Relaxed structures from a DFT study of interstitial C near the interface of Al2O3 on 4H-SiC(0001)

They can include metastable forms and reference structures, such as a clean host or a free molecule. Learned potentials proposed many of the starting structures, and made any amorphous part.

A periodic cell (Al50C76H4O81Si75, charge +1, net moment 1 μB), relaxed in r2SCAN:
286
Lattice="11.0974 0 0 -0.4268 11.0892 0 0.2194 0.2714 24.2736" pbc="T T T"
C 8.165 0.795 0.114
C 10.311 3.076 0.216
C 7.301 3.743 0.206
C 4.269 4.434 0.162
C 6.473 6.653 0.208
C 0.422 8.208 0.189
C 8.667 8.914 0.237
C 5.572 9.629 0.16
C 0.043 0.091 0.283
C 5.16 1.516 0.305
C 3.415 7.511 0.258
C 2.571 10.477 0.259
C 2.198 2.333 0.358
C 1.278 5.233 0.362
C 9.447 5.976 0.417
Si 4.727 6.186 0.738
Si 6.472 0.264 0.787
Si 8.592 2.517 0.782
Si 5.595 3.268 0.828
Si 1.685 7.017 0.838
Si 6.886 8.402 0.755
Si 8.986 10.682 0.842
Si 0.444 1.839 0.873
Si 7.718 5.446 0.886
Si 3.903 9.214 0.864
Si 0.857 9.897 0.865
Si 3.475 1.072 0.964
Si 2.623 4.049 0.978
Si 10.691 4.736 1.04
Si 9.9 7.699 0.968
C 6.456 0.3 2.715
C 8.586 2.52 2.721
C 5.59 3.27 2.744
C 4.721 6.235 2.691
C 1.725 6.974 2.749
C 6.908 8.447 2.672
C 3.864 9.223 2.736
C 9.012 10.67 2.746
C 3.456 1.066 2.813
C 0.478 1.806 2.773
C 2.603 4.02 2.826
C 7.722 5.47 2.778
C 9.865 7.708 2.826
C 0.897 9.929 2.763
C 10.705 4.738 2.875
Si 5.181 7.991 3.273
Si 1.742 0.56 3.406
Si 9.857 1.303 3.386
Si 6.88 2.029 3.36
Si 3.9 2.794 3.422
Si 8.985 4.229 3.423
Si 6.012 4.995 3.364
Si 3.01 5.759 3.357
Si 0.037 6.477 3.441
Si 8.146 7.205 3.384
Si 2.169 8.696 3.384
Si 10.284 9.441 3.404
Si 7.306 10.165 3.36
Si 4.328 10.922 3.39
Si 0.9 3.511 3.453
C 5.179 8.035 5.158
C 1.748 0.557 5.301
C 9.861 1.3 5.293
C 6.868 2.036 5.28
C 3.892 2.787 5.314
C 0.914 3.511 5.338
C 8.997 4.237 5.314
C 6 5.02 5.294
C 2.992 5.747 5.254
C 0.026 6.469 5.32
C 8.141 7.207 5.285
C 2.171 8.69 5.288
C 10.284 9.436 5.297
C 7.302 10.162 5.272
C 4.31 10.927 5.283
Si 4.713 6.328 5.644
Si 6.448 0.3 5.908
Si 3.455 1.058 5.921
Si 0.471 1.782 5.934
Si 8.571 2.515 5.929
Si 5.594 3.274 5.929
Si 2.626 4.018 5.94
Si 10.715 4.735 5.942
Si 7.733 5.485 5.921
Si 1.718 6.973 5.92
Si 9.844 7.71 5.919
Si 6.869 8.439 5.894
Si 3.876 9.21 5.885
Si 0.891 9.921 5.923
Si 9.002 10.662 5.912
C 4.374 6.597 7.422
C 6.446 0.249 7.8
C 3.454 1.058 7.811
C 0.475 1.769 7.821
C 8.576 2.492 7.824
C 5.635 3.197 7.829
C 2.643 4.01 7.847
C 10.751 4.71 7.829
C 7.839 5.428 7.808
C 1.636 6.961 7.812
C 9.824 7.701 7.803
C 6.848 8.386 7.803
C 3.854 9.232 7.796
C 0.887 9.907 7.811
C 8.995 10.646 7.801
C 5.112 5.841 8.204
Si 8.135 0.766 8.448
Si 5.185 1.476 8.444
Si 10.283 2.985 8.449
Si 3.234 7.601 8.447
Si 8.559 8.929 8.444
Si 10.707 11.128 8.439
Si 2.174 2.27 8.463
Si 7.333 3.738 8.484
Si 1.335 5.214 8.483
Si 9.501 5.959 8.455
Si 0.401 8.193 8.456
Si 5.58 9.623 8.47
Si 2.577 10.446 8.454
Si 4.326 4.255 8.628
Si 6.708 6.667 8.555
C 8.109 0.758 10.344
C 5.173 1.513 10.316
C 10.264 2.97 10.331
C 9.465 5.981 10.329
C 3.434 7.422 10.308
C 0.466 8.151 10.347
C 8.562 8.922 10.326
C 10.714 11.099 10.321
C 2.183 2.254 10.375
C 7.311 3.771 10.405
C 1.332 5.183 10.383
C 6.503 6.68 10.408
C 5.575 9.616 10.372
C 2.597 10.404 10.356
C 4.306 4.398 10.472
Si 0.459 1.737 10.918
Si 8.549 2.476 10.923
Si 4.751 6.19 10.927
Si 8.989 10.641 10.927
Si 6.398 0.255 10.995
Si 3.479 1.036 10.977
Si 5.625 3.206 11.012
Si 2.588 3.958 11.028
Si 10.694 4.707 10.962
Si 1.733 6.902 10.979
Si 9.85 7.708 10.979
Si 6.876 8.415 11.039
Si 3.864 9.143 10.965
Si 0.893 9.868 10.96
Si 7.812 5.5 11.085
H 0.487 1.692 12.392
H 4.689 6.248 12.417
O 10.602 4.662 12.543
O 6.173 0.281 12.617
O 3.619 1.112 12.646
O 8.427 2.418 12.579
O 1.835 6.871 12.633
O 9.747 7.891 12.627
O 6.918 8.276 12.633
O 3.734 9.219 12.614
O 0.88 9.671 12.6
O 9.073 10.73 12.558
O 5.6 3.137 12.668
O 2.707 3.971 12.698
O 8.046 5.665 12.709
Al 4.256 10.795 13.503
Al 8.137 7.438 13.595
Al 3.917 2.817 13.65
Al 9.354 4.148 13.68
Al 2.006 8.48 13.688
Al 10.192 9.446 13.708
Al 9.571 1.064 13.758
Al 6.908 2.369 13.803
Al 2.553 5.414 13.97
O 10.322 2.646 14.141
O 10.526 11.155 14.389
O 7.964 1.025 14.617
O 7.745 3.773 14.62
O 8.718 8.923 14.631
O 2.724 10.162 14.6
O 5.114 1.884 14.666
O 2.878 7.084 14.738
O 2.09 1.768 14.814
O 3.926 4.373 14.757
O 0.473 8.739 14.78
Al 1.138 11.124 14.867
Al 0.709 2.844 15.048
O 1.254 4.585 14.985
O 9.759 5.269 15.059
O 5.183 10.396 15.13
O 7.617 6.836 15.253
Al 7.929 5.151 15.752
Al 6.687 11.163 15.778
Al 0.126 5.524 16.002
Al 3.844 9.608 16.075
Al 8.153 8.397 16.235
Al 4.754 1.393 16.301
Al 4.448 4.413 16.439
Al 2.848 7.172 16.5
O 10.985 2.407 16.624
Al 0.385 8.629 16.609
O 0.618 10.727 16.598
O 0.987 6.903 16.66
O 6.243 4.396 16.764
O 4.536 7.997 16.832
O 2.322 8.899 16.846
O 6.419 1.38 16.903
O 7.379 10.017 16.907
O 3.495 11.118 17.027
O 4.068 2.795 17.164
O 9.713 8.471 17.152
O 8.891 5.073 17.325
O 3.259 5.546 17.278
Al 0.25 0.972 17.575
Al 6.865 2.954 17.696
Al 10.045 3.578 17.748
O 0.34 4.721 17.651
O 7.299 7.452 17.724
Al 1.933 10.466 17.85
O 8.544 2.627 18.08
Al 5.634 7.78 18.211
O 1.867 1.127 18.373
Al 1.875 5.195 18.416
Al 8.653 6.489 18.367
O 9.675 11.222 18.539
Al 3.287 2.148 18.609
O 0.587 9.091 18.6
Al 7.12 10.319 18.685
O 5.544 9.488 18.884
Al 9.905 9.099 18.971
O 10.65 2.603 19.212
O 2.382 3.587 19.216
Al 9.157 1.46 19.392
O 6.174 3.464 19.354
O 9.83 7.256 19.424
O 2.689 10.027 19.356
O 4.611 1.198 19.473
O 5.361 6.46 19.513
O 7.375 0.82 19.551
O 8.19 9.31 19.608
O 1.689 6.461 19.682
Al 4.308 10.478 19.665
O 8.14 5.519 19.77
Al 1.785 8.433 19.817
Al 6.479 5.121 19.939
Al 1.013 2.853 20.109
Al 5.932 2.05 20.448
O 3.396 8.15 20.578
Al 9.436 6.298 20.922
O 10.214 9.713 20.94
O 1.52 1.378 21.028
Al 4.423 6.902 21.05
O 9.622 1.175 21.192
O 0.663 4.196 21.174
Al 1.499 5.827 21.422
Al 8.522 9.196 21.398
O 4.517 10.345 21.429
Al 11.16 0.276 21.478
O 1.371 9.088 21.506
O 4.425 2.568 21.593
O 3.415 5.484 21.595
O 11.019 6.852 21.738
O 8.286 7.408 21.713
O 7.206 2.345 21.79
O 6.442 5.151 21.778
O 5.728 7.89 21.845
O 9.244 4.698 22.017
Al 3.029 9.344 22.017
O 7.275 10.371 21.959
Al 2.986 1.452 22.108
Al 8.265 0.952 22.371
Al 7.654 3.963 22.512
Al -0.006 8.535 22.509
Al 5.758 9.611 22.468
Al 3.938 4.074 22.598
Al 6.883 6.792 22.553
Al 10.837 4.204 22.724
O 2.745 10.972 23.014
O 0.385 0.383 23.134
O 3.51 8.046 23.103
O 9.373 9.171 23.103
O 2.598 2.827 23.159
O 1.222 5.255 23.211
H 5.356 1.782 23.485
H 9.721 6.292 23.603

A periodic cell (Al50C76H4O81Si75, charge +1, net moment 1 μB), relaxed in r2SCAN:
286
Lattice="11.0974 0 0 -0.4268 11.0892 0 0.2194 0.2714 24.2736" pbc="T T T"
C 8.157 0.772 0.115
C 10.305 3.054 0.207
C 7.296 3.721 0.197
C 4.26 4.41 0.154
C 6.463 6.63 0.209
C 0.409 8.189 0.187
C 5.565 9.601 0.169
C 0.032 0.064 0.284
C 5.153 1.484 0.294
C 3.406 7.487 0.257
C 8.651 8.889 0.254
C 2.564 10.449 0.27
C 2.191 2.305 0.35
C 1.27 5.21 0.355
C 9.442 5.957 0.408
Si 4.717 6.162 0.735
Si 6.465 0.236 0.788
Si 8.586 2.496 0.775
Si 5.587 3.237 0.808
Si 1.672 6.997 0.831
Si 6.868 8.373 0.776
Si 8.975 10.657 0.847
Si 0.435 1.813 0.864
Si 7.715 5.425 0.874
Si 3.9 9.182 0.88
Si 0.849 9.872 0.869
Si 3.469 1.044 0.962
Si 2.613 4.021 0.966
Si 10.682 4.716 1.033
Si 9.891 7.676 0.973
C 6.45 0.267 2.713
C 8.581 2.499 2.716
C 5.583 3.23 2.719
C 4.708 6.195 2.689
C 1.713 6.954 2.736
C 6.882 8.411 2.706
C 3.452 1.032 2.811
C 0.467 1.775 2.764
C 2.588 3.984 2.81
C 7.72 5.449 2.763
C 9.856 7.684 2.834
C 3.867 9.181 2.762
C 0.891 9.902 2.767
C 8.998 10.641 2.751
C 10.695 4.719 2.87
Si 6.878 1.995 3.344
Si 6.014 4.951 3.324
Si 2.984 5.726 3.333
Si 5.161 7.93 3.331
Si 1.734 0.534 3.403
Si 9.846 1.277 3.382
Si 3.892 2.763 3.406
Si 0.881 3.482 3.437
Si 8.975 4.212 3.422
Si 0.035 6.458 3.445
Si 8.137 7.179 3.394
Si 2.163 8.67 3.39
Si 10.277 9.418 3.409
Si 7.294 10.133 3.369
Si 4.325 10.888 3.397
C 6.026 4.937 5.223
C 2.946 5.698 5.205
C 1.743 0.537 5.298
C 9.848 1.277 5.288
C 6.877 1.992 5.258
C 3.886 2.758 5.298
C 0.878 3.481 5.317
C 8.984 4.232 5.321
C 0.038 6.458 5.332
C 8.138 7.186 5.299
C 5.144 7.908 5.272
C 2.17 8.673 5.294
C 10.281 9.419 5.303
C 7.289 10.123 5.28
C 4.314 10.886 5.291
Si 4.672 6.136 5.64
Si 6.451 0.272 5.909
Si 3.453 1.03 5.915
Si 0.457 1.759 5.927
Si 8.567 2.503 5.923
Si 5.61 3.216 5.891
Si 2.582 3.976 5.899
Si 10.703 4.727 5.939
Si 7.703 5.474 5.925
Si 1.746 6.957 5.924
Si 9.849 7.694 5.926
Si 6.862 8.403 5.926
Si 3.872 9.17 5.918
Si 0.891 9.905 5.927
Si 8.995 10.643 5.915
C 4.63 5.718 7.418
C 6.463 0.266 7.801
C 3.454 1.067 7.804
C 0.465 1.766 7.814
C 8.576 2.518 7.817
C 5.656 3.155 7.79
C 2.574 3.968 7.798
C 10.727 4.738 7.827
C 7.711 5.487 7.832
C 1.785 6.965 7.827
C 9.861 7.702 7.812
C 6.902 8.458 7.831
C 3.868 9.283 7.82
C 0.9 9.908 7.818
C 9.01 10.666 7.805
C 4.866 6.723 8.233
Si 8.146 0.789 8.448
Si 5.192 1.476 8.432
Si 2.16 2.258 8.447
Si 10.286 3.001 8.443
Si 4.309 4.226 8.431
Si 10.717 11.134 8.444
Si 7.317 3.76 8.477
Si 1.345 5.234 8.47
Si 9.452 5.978 8.46
Si 0.464 8.183 8.457
Si 8.605 8.958 8.461
Si 5.606 9.67 8.488
Si 2.584 10.471 8.461
Si 6.651 6.797 8.649
Si 3.353 7.683 8.565
C 8.125 0.785 10.342
C 5.181 1.546 10.303
C 10.278 2.992 10.325
C 4.343 4.48 10.295
C 9.472 6.003 10.334
C 8.585 8.951 10.342
C 10.733 11.126 10.328
C 2.2 2.291 10.354
C 7.33 3.799 10.393
C 1.345 5.219 10.368
C 3.432 7.489 10.427
C 0.484 8.171 10.352
C 5.596 9.654 10.399
C 2.609 10.441 10.369
C 6.538 6.715 10.485
Si 0.48 1.77 10.917
Si 8.562 2.502 10.914
Si 5.632 3.261 10.945
Si 4.771 6.224 10.928
Si 9.009 10.671 10.933
Si 6.415 0.305 11.003
Si 3.487 1.078 10.971
Si 2.63 4.012 10.954
Si 10.711 4.728 10.955
Si 1.733 6.93 11.012
Si 9.866 7.731 10.985
Si 3.883 9.206 11.016
Si 0.908 9.891 10.968
Si 7.833 5.523 11.107
Si 6.902 8.456 11.082
H 0.517 1.728 12.391
H 4.691 6.136 12.416
O 10.619 4.675 12.536
O 6.193 0.379 12.63
O 3.625 1.174 12.64
O 8.431 2.445 12.568
O 5.597 3.205 12.61
O 2.784 4.037 12.626
O 9.762 7.907 12.635
O 0.892 9.681 12.607
O 9.082 10.755 12.563
O 8.081 5.667 12.733
O 1.81 6.877 12.667
O 6.941 8.324 12.676
O 3.773 9.304 12.656
Al 4.259 10.884 13.523
Al 3.982 2.904 13.59
Al 8.157 7.451 13.613
Al 9.353 4.169 13.667
Al 2 8.51 13.718
Al 10.195 9.462 13.719
Al 9.579 1.079 13.769
Al 6.913 2.368 13.764
Al 2.553 5.453 13.946
O 10.325 2.664 14.132
O 10.521 11.163 14.402
O 7.974 1.04 14.618
O 5.122 1.924 14.631
O 7.738 3.778 14.608
O 8.733 8.93 14.648
O 2.713 10.195 14.622
O 3.934 4.41 14.736
O 2.888 7.119 14.741
O 0.472 8.761 14.796
O 2.065 1.766 14.855
Al 1.124 11.14 14.9
O 1.264 4.599 14.964
Al 0.704 2.856 15.053
O 9.762 5.277 15.057
O 5.168 10.468 15.153
O 7.621 6.844 15.261
Al 7.926 5.152 15.744
Al 6.699 11.194 15.793
Al 0.134 5.532 15.991
Al 3.834 9.637 16.084
Al 8.151 8.405 16.245
Al 4.752 1.401 16.267
Al 4.446 4.427 16.424
Al 2.849 7.19 16.503
O 10.962 2.412 16.621
Al 0.379 8.639 16.625
O 0.598 10.731 16.624
O 0.989 6.913 16.654
O 6.24 4.413 16.758
O 4.536 8.021 16.832
O 6.413 1.407 16.893
O 2.318 8.914 16.86
O 7.374 10.028 16.913
O 3.48 11.147 17.038
O 4.068 2.805 17.138
O 9.708 8.474 17.163
O 8.885 5.073 17.321
O 3.26 5.558 17.271
Al 0.234 0.989 17.591
O 0.344 4.722 17.638
Al 6.86 2.972 17.692
Al 10.039 3.585 17.744
O 7.293 7.458 17.728
Al 1.923 10.48 17.864
O 8.536 2.637 18.093
Al 5.628 7.786 18.214
O 1.856 1.142 18.386
Al 1.878 5.192 18.411
Al 8.644 6.485 18.365
O 9.662 11.222 18.55
Al 3.297 2.148 18.584
O 0.579 9.086 18.613
Al 7.118 10.318 18.694
O 5.54 9.491 18.891
Al 9.897 9.088 18.981
O 10.656 2.593 19.201
O 2.392 3.585 19.206
Al 9.149 1.464 19.397
O 6.162 3.464 19.351
O 9.823 7.246 19.424
O 2.678 10.034 19.368
O 4.61 1.196 19.468
O 5.354 6.46 19.511
O 7.369 0.82 19.554
O 8.183 9.304 19.616
O 1.687 6.455 19.68
Al 4.301 10.478 19.671
O 8.131 5.509 19.764
Al 1.781 8.428 19.82
Al 6.47 5.119 19.937
Al 1.026 2.833 20.093
Al 5.931 2.044 20.44
O 3.394 8.148 20.574
Al 9.429 6.284 20.92
O 1.514 1.362 21.035
Al 4.414 6.894 21.05
O 10.203 9.696 20.956
O 9.617 1.171 21.196
O 0.664 4.176 21.163
Al 1.489 5.812 21.416
Al 8.507 9.18 21.407
O 4.509 10.341 21.436
Al 11.151 0.265 21.478
O 1.365 9.069 21.509
O 4.423 2.553 21.591
O 3.409 5.473 21.591
O 11.011 6.838 21.736
O 8.275 7.39 21.708
O 7.202 2.334 21.787
O 6.436 5.141 21.776
O 5.721 7.88 21.846
O 9.242 4.68 22.007
Al 3.021 9.331 22.02
O 7.264 10.36 21.962
Al 2.99 1.429 22.104
Al 8.257 0.94 22.371
Al 7.651 3.951 22.504
Al -0.02 8.526 22.508
Al 5.748 9.597 22.474
Al 3.928 4.058 22.589
Al 6.873 6.78 22.554
Al 10.835 4.179 22.712
O 2.737 10.949 23.023
O 0.366 0.329 23.135
O 3.506 8.031 23.103
O 9.347 9.139 23.116
O 2.592 2.803 23.153
O 1.215 5.233 23.203
H 5.347 1.737 23.474
H 9.726 6.28 23.595

A periodic cell (Al50C76H4O81Si75, charge +2), relaxed in r2SCAN:
286
Lattice="11.0974 0 0 -0.4268 11.0892 0 0.2194 0.2714 24.2736" pbc="T T T"
C 8.165 0.777 0.112
C 10.311 3.058 0.211
C 7.301 3.726 0.202
C 4.268 4.412 0.157
C 6.472 6.634 0.205
C 0.423 8.187 0.189
C 8.667 8.896 0.242
C 5.573 9.607 0.165
C 0.041 0.074 0.277
C 5.161 1.495 0.3
C 3.416 7.491 0.262
C 2.574 10.457 0.267
C 2.199 2.315 0.36
C 1.277 5.209 0.355
C 9.447 5.959 0.415
Si 4.727 6.16 0.727
Si 6.474 0.245 0.776
Si 8.593 2.501 0.773
Si 5.596 3.248 0.818
Si 1.686 6.989 0.828
Si 6.886 8.38 0.754
Si 0.854 9.88 0.849
Si 8.985 10.665 0.837
Si 0.444 1.822 0.866
Si 7.718 5.429 0.88
Si 3.91 9.188 0.87
Si 3.477 1.054 0.959
Si 2.625 4.033 0.979
Si 10.69 4.717 1.031
Si 9.901 7.68 0.966
C 6.461 0.28 2.709
C 8.588 2.504 2.717
C 5.592 3.246 2.736
C 4.725 6.192 2.675
C 1.732 6.936 2.745
C 6.909 8.422 2.682
C 0.893 9.916 2.748
C 9.012 10.653 2.746
C 3.46 1.043 2.812
C 0.48 1.788 2.77
C 2.607 4.005 2.834
C 7.722 5.455 2.776
C 9.871 7.691 2.83
C 3.879 9.18 2.767
C 10.704 4.72 2.869
Si 6.883 2.012 3.346
Si 5.202 7.904 3.274
Si 2.142 8.664 3.33
Si 1.742 0.544 3.395
Si 9.858 1.289 3.379
Si 3.904 2.774 3.416
Si 0.898 3.495 3.444
Si 8.984 4.217 3.414
Si 6.013 4.97 3.361
Si 3.036 5.738 3.383
Si 0.041 6.455 3.435
Si 8.153 7.186 3.386
Si 10.285 9.426 3.399
Si 7.308 10.146 3.351
Si 4.338 10.909 3.367
C 5.212 7.887 5.19
C 2.128 8.654 5.236
C 1.75 0.545 5.298
C 9.861 1.292 5.29
C 6.872 2.01 5.267
C 3.896 2.759 5.311
C 0.902 3.499 5.329
C 8.993 4.233 5.309
C 6.019 4.969 5.271
C 3.037 5.728 5.292
C 0.037 6.452 5.32
C 8.151 7.201 5.295
C 10.294 9.43 5.302
C 7.305 10.149 5.268
C 4.316 10.88 5.287
Si 3.882 9.099 5.559
Si 6.464 0.288 5.895
Si 3.452 1.038 5.911
Si 0.468 1.777 5.93
Si 8.572 2.514 5.915
Si 5.609 3.25 5.908
Si 2.61 3.997 5.925
Si 10.703 4.726 5.932
Si 7.722 5.476 5.915
Si 4.752 6.186 5.888
Si 1.736 6.929 5.908
Si 9.86 7.701 5.917
Si 6.881 8.437 5.896
Si 0.9 9.92 5.915
Si 9.009 10.659 5.908
C 3.784 8.693 7.398
C 6.477 0.346 7.796
C 3.457 1.112 7.81
C 0.476 1.783 7.824
C 8.575 2.54 7.811
C 5.62 3.264 7.804
C 2.61 4.022 7.819
C 10.699 4.734 7.821
C 7.731 5.5 7.804
C 4.773 6.168 7.798
C 1.708 6.922 7.81
C 9.868 7.713 7.802
C 6.858 8.449 7.81
C 0.923 9.915 7.822
C 9.005 10.665 7.804
C 3.997 9.665 8.178
Si 10.278 3.01 8.448
Si 8.597 8.934 8.45
Si 10.704 11.147 8.449
Si 8.178 0.832 8.452
Si 5.185 1.567 8.451
Si 2.168 2.327 8.461
Si 7.315 3.791 8.466
Si 4.335 4.455 8.454
Si 1.292 5.199 8.47
Si 9.434 5.992 8.451
Si 6.464 6.71 8.476
Si 3.399 7.181 8.489
Si 0.466 8.186 8.472
Si 5.837 9.784 8.597
Si 2.45 10.639 8.598
C 8.123 0.803 10.344
C 5.174 1.563 10.319
C 10.27 3 10.327
C 4.325 4.5 10.347
C 9.453 6.012 10.32
C 3.454 7.457 10.333
C 8.574 8.949 10.329
C 10.721 11.13 10.333
C 2.194 2.304 10.369
C 7.318 3.81 10.378
C 1.324 5.221 10.37
C 6.464 6.718 10.355
C 0.479 8.178 10.356
C 5.626 9.683 10.432
C 2.574 10.468 10.437
Si 0.47 1.779 10.927
Si 8.555 2.525 10.923
Si 8.992 10.671 10.937
Si 6.421 0.342 11.031
Si 3.486 1.111 11.014
Si 5.622 3.286 10.958
Si 2.619 4.024 10.978
Si 10.683 4.74 10.96
Si 4.771 6.227 10.968
Si 1.734 6.934 10.989
Si 9.853 7.726 10.984
Si 6.897 8.418 11.046
Si 3.883 9.19 10.974
Si 0.871 9.888 11.007
Si 7.788 5.547 11.053
H 0.514 1.725 12.397
O 10.578 4.686 12.539
H 4.714 6.229 12.454
O 6.188 0.389 12.648
O 8.423 2.459 12.572
O 5.597 3.214 12.619
O 2.771 4.037 12.649
O 1.833 6.894 12.637
O 9.744 7.901 12.629
O 6.912 8.284 12.633
O 3.797 9.277 12.606
O 0.863 9.665 12.632
O 9.061 10.751 12.562
O 3.633 1.178 12.671
O 7.997 5.713 12.675
Al 4.257 10.835 13.514
Al 3.996 2.912 13.614
Al 8.12 7.428 13.597
Al 9.36 4.126 13.688
Al 1.957 8.472 13.743
Al 10.172 9.433 13.738
Al 9.576 1.054 13.786
Al 6.905 2.373 13.784
Al 2.551 5.429 13.974
O 10.338 2.636 14.127
O 10.515 11.134 14.404
O 7.971 1.037 14.623
O 7.743 3.782 14.603
O 8.691 8.92 14.633
O 2.702 10.148 14.594
O 5.146 1.955 14.655
O 2.859 7.095 14.745
O 3.936 4.41 14.751
O 0.44 8.714 14.807
O 2.065 1.748 14.861
Al 1.121 11.126 14.903
O 1.255 4.583 14.974
Al 0.707 2.838 15.068
O 9.761 5.258 15.056
O 5.16 10.454 15.135
O 7.611 6.826 15.252
Al 7.926 5.145 15.754
Al 6.691 11.181 15.791
Al 0.124 5.518 16.006
Al 3.831 9.62 16.079
Al 8.138 8.389 16.241
Al 4.753 1.402 16.274
Al 4.455 4.421 16.441
Al 2.845 7.177 16.512
O 10.953 2.398 16.621
Al 0.371 8.618 16.641
O 0.595 10.719 16.62
O 0.988 6.893 16.675
O 6.251 4.398 16.762
O 4.533 8.009 16.822
O 2.313 8.902 16.85
O 6.412 1.387 16.902
O 7.365 10.014 16.908
O 3.474 11.136 17.014
O 4.069 2.8 17.149
O 9.697 8.456 17.16
O 8.897 5.072 17.323
O 3.264 5.55 17.277
Al 0.233 0.978 17.597
O 0.346 4.702 17.645
Al 6.859 2.954 17.701
O 7.289 7.445 17.721
Al 10.038 3.574 17.752
Al 1.923 10.471 17.856
O 8.536 2.629 18.098
Al 5.626 7.778 18.207
O 1.86 1.13 18.38
Al 1.877 5.186 18.414
Al 8.651 6.488 18.366
O 9.658 11.205 18.547
Al 3.293 2.143 18.593
O 0.576 9.078 18.606
Al 7.113 10.31 18.69
O 5.535 9.482 18.885
Al 9.893 9.092 18.982
O 10.661 2.573 19.199
O 2.391 3.58 19.211
Al 9.148 1.451 19.398
O 6.163 3.457 19.354
O 9.826 7.249 19.43
O 2.684 10.016 19.353
O 4.607 1.19 19.468
O 5.354 6.453 19.506
O 7.367 0.811 19.557
O 8.176 9.295 19.615
O 1.688 6.45 19.68
Al 4.302 10.472 19.666
O 8.134 5.512 19.766
Al 1.778 8.423 19.819
Al 6.474 5.114 19.934
Al 1.024 2.831 20.096
Al 5.929 2.038 20.445
O 3.386 8.139 20.586
Al 9.433 6.284 20.921
O 10.204 9.697 20.944
O 1.522 1.36 21.031
Al 4.418 6.888 21.04
O 9.62 1.165 21.194
O 0.664 4.174 21.165
Al 1.497 5.808 21.415
Al 8.513 9.18 21.402
O 4.511 10.336 21.431
Al 11.158 0.262 21.474
O 1.365 9.086 21.508
O 4.424 2.551 21.594
O 3.414 5.472 21.595
O 11.021 6.835 21.738
O 8.285 7.393 21.718
O 7.202 2.332 21.79
O 6.438 5.138 21.775
O 5.722 7.874 21.843
O 9.244 4.682 22.013
Al 3.024 9.332 22.018
O 7.27 10.355 21.967
Al 2.989 1.434 22.106
Al 8.26 0.938 22.365
Al 7.652 3.95 22.504
Al 6.878 6.777 22.548
Al -0.011 8.519 22.503
Al 5.751 9.593 22.465
Al 3.935 4.058 22.59
Al 10.837 4.179 22.713
O 2.75 10.955 23.025
O 0.381 0.368 23.131
O 3.513 8.045 23.113
O 9.37 9.153 23.109
O 2.6 2.807 23.164
O 1.222 5.228 23.206
H 5.353 1.76 23.479
H 9.723 6.278 23.6
